Simulation summary

Li3Al4AsS6 in R3 by r²SCAN -> E_f -1.35 eV per atom